{"compound": "B1 Cu1 S2", "space_group": "P2₁, No. 4", "method": "r2SCAN", "mean bond length at the Cu site for 5-fold coordination [Å]": 2.357}